Calculated properties

amorphous indium zinc oxide (In:Zn = 5:1 in atomic ratio) with interstitial hydrogen, In–H–Zn bridge in charge state -1, In–H 1.77 Å, H–Zn 1.85 Å, min. H···O separation 2.27 Å | r²SCAN (remark: a learned potential made the glass; this method's wavenumbers just missed their lab check) | highest harmonic wavenumber of H 1696 1/cm | q_Bader(H) -0.40 e
single H substituting for one O in amorphous In–Ga oxide of composition In:Ga = 2:1, Ga–H–In bridge in charge state -1, Ga–H 1.67 Å, H–In 2.07 Å, min. H···O separation 2.36 Å | r²SCAN (remark: a learned potential made the glass; this method's wavenumbers just missed their lab check) | highest harmonic wavenumber of H 1484 1/cm | q_Bader(H) -0.51 e
an O vacancy holding one H in amorphous In-Ga-Zn oxide (In:Ga:Zn = 4:1:1), charge -1, with H bonded to In at 1.75 Å, and 2.56 Å from the nearest O | r²SCAN (remark: a learned potential made the glass; this method's wavenumbers just missed their lab check) | highest harmonic wavenumber of H 1665 1/cm | q_Bader(H) -0.40 e
interstitial H in amorphous In-Ga oxide (In:Ga = 1:5), charge -1, with H bonded to Ga at 1.71 Å, In at 1.80 Å, and 2.25 Å from the nearest O | r²SCAN (remark: a learned potential made the glass; this method's wavenumbers just missed their lab check) | highest harmonic wavenumber of H 1773 1/cm | q_Bader(H) -0.46 e
H_i in a-In₂O₃, defect charge -1, H bridging two In at 1.86 and 1.87 Å, H to nearest O 2.40 Å | r²SCAN (remark: a learned potential made the glass; this method's wavenumbers just missed their lab check) | highest harmonic wavenumber of H 1692 1/cm | q_Bader(H) -0.46 e
H_i in a-In-Ga-Zn-O (In:Ga:Zn = 5:1:6), defect charge -1, H lying 2.44 Å from the closest O and bound to Zn at 1.86 Å and to In at 1.98 and 2.23 Å | r²SCAN (remark: a learned potential made the glass; this method's wavenumbers just missed their lab check) | highest harmonic wavenumber of H 1273 1/cm | q_Bader(H) -0.48 e
amorphous indium silicon oxide (In:Si = 5:1 in atomic ratio) with interstitial hydrogen, H sitting 1.70 Å from the In it is bonded to, first O neighbour of H at 2.27 Å, defect in the -1 charge state | r²SCAN (remark: a learned potential made the glass; this method's wavenumbers just missed their lab check) | highest harmonic wavenumber of H 1857 1/cm | q_Bader(H) -0.26 e
amorphous gallium zinc oxide (Ga:Zn = 1:5 in atomic ratio) with interstitial hydrogen, q = -1, H bound to 3 Zn at 1.68/2.01/2.16 Å, closest H···O contact 2.55 Å | r²SCAN (remark: a learned potential made the glass; this method's wavenumbers just missed their lab check) | highest harmonic wavenumber of H 1367 1/cm | q_Bader(H) -0.46 e
interstitial H in amorphous In-Ga oxide (In:Ga = 1:1), charge -1, with H bonded to In at 1.77 Å, and 2.58 Å from the nearest O | r²SCAN (remark: a learned potential made the glass; this method's wavenumbers just missed their lab check) | highest harmonic wavenumber of H 1583 1/cm | q_Bader(H) -0.41 e
one H atom captured in an O vacancy in a-InGaZnO_x (In:Ga:Zn = 2:1:1), Zn–H–In bridge in charge state +1, Zn–H 1.65 Å, H–In 2.04 Å, min. H···O separation 2.78 Å | r²SCAN (remark: a learned potential made the glass; this method's wavenumbers just missed their lab check) | highest harmonic wavenumber of H 1497 1/cm | q_Bader(H) -0.46 e
amorphous indium zinc oxide (In:Zn = 1:3 in atomic ratio) with interstitial hydrogen, defect charge -1, H bridging two Zn at 1.63 and 1.73 Å, H to nearest O 2.50 Å | r²SCAN (remark: a learned potential made the glass; this method's wavenumbers just missed their lab check) | highest harmonic wavenumber of H 1601 1/cm | q_Bader(H) -0.43 e
one H atom captured in an O vacancy in a-InGaZnO_x (In:Ga:Zn = 10:1:1), defect charge +1, H bridging two In at 1.83 and 1.94 Å, H to nearest O 2.66 Å | r²SCAN (remark: a learned potential made the glass; this method's wavenumbers just missed their lab check) | highest harmonic wavenumber of H 1609 1/cm | q_Bader(H) -0.44 e
single H substituting for one O in amorphous Ga–Zn oxide of composition Ga:Zn = 2:1, defect charge +1, H bridging two Ga at 1.68 and 1.73 Å, H to nearest O 2.69 Å | r²SCAN (remark: a learned potential made the glass; this method's wavenumbers just missed their lab check) | highest harmonic wavenumber of H 1502 1/cm | q_Bader(H) -0.43 e
single H substituting for one O in amorphous In–Si oxide of composition In:Si = 14:1, defect charge +1, H bridging two In at 2.05 and 2.12 Å, H to nearest O 2.68 Å | r²SCAN (remark: a learned potential made the glass; this method's wavenumbers just missed their lab check) | highest harmonic wavenumber of H 916 1/cm | q_Bader(H) -0.49 e
one H atom captured in an O vacancy in a-InGaZnO_x (In:Ga:Zn = 1:3:6), defect charge +1, H bridging two Zn at 1.66 and 1.68 Å, H to nearest O 2.78 Å | r²SCAN (remark: a learned potential made the glass; this method's wavenumbers just missed their lab check) | highest harmonic wavenumber of H 1469 1/cm | q_Bader(H) -0.41 e
single H substituting for one O in amorphous In–Zn oxide of composition In:Zn = 1:1, charge +1, with H bonded to In at 1.86 Å, Zn at 1.90 Å, In at 2.17 Å, and 2.74 Å from the nearest O | r²SCAN (remark: a learned potential made the glass; this method's wavenumbers just missed their lab check) | highest harmonic wavenumber of H 1378 1/cm | q_Bader(H) -0.46 e